formula, method, remark, "highest energy on the proposed pathway, relative to the vapor-phase reactant [eV]"
dissociation of adsorbed SiCl4 into adsorbed SiCl3 and Cl on Mo(111), rev-vdW-DF2, "this method missed its lab check; it probably has a faster way to split; no saddle, as the path falls straight to the products; a reactant or product has no intact minimum; further bonds break past the saddle", -2.82